{"compound": "ordered Ge0.4Si0.6", "space_group": "C2/m", "system": "Co atom occupying a Si lattice site (site 2 of 3), 8.33% Co", "method": "GGA-PBEsol", "computed HOMO-LUMO gap [eV]": 0.000}
{"compound": "CsRbPdCl6", "space_group": "F-43m", "system": "neutral Rb vacancy, 36-atom cell", "method": "B3LYP", "computed HOMO-LUMO gap [eV]": 0.000, "largest on-site spin moment [μ_B]": 0.040}